Simulation summary

- ZrSiS [P4/nmm]: r2SCAN+D3 single-crystal elastic constant C33 221 GPa, single-crystal elastic constant C44 94.5 GPa, single-crystal elastic constant C66 137 GPa
- Sr₂InNbO₆ [P2₁/c]: r2SCANh ΔEf -2.91 eV per atom